Computed values

formula, case, theory, remark, transition level above valence band of β-Ga2O3 (+2/0) [eV], transition level below conduction band of β-Ga2O3 (+2/0) [eV], transition level above valence band of amorphous SiO2 (+2/0) [eV], transition level below conduction band of amorphous SiO2 (+2/0) [eV]
O monovacancy close to the am-SiO2/beta-Ga2O3(-201) heterointerface, "1.2 Å into the β-Ga2O3 from interface 2, at a site bonded to 3 Ga + 1 Si", HSE06, one site in one model; not converged with the cell's size; this method missed its lab check, 3.35, 0.84, 3.72, 3.75